Crystal  Space group  System  Functional  Net magnetic moment [μB/atom]  experiment
AlB2-type MnB2  No. 191  +1.5% uniaxial strain along [1-100], other dimensions held  MS2  0.00  unstrained MnB2 (P6/mmm): saturation moment per atom 0.19 μB (per Mn atom, corrected for Mn3B4 impurity)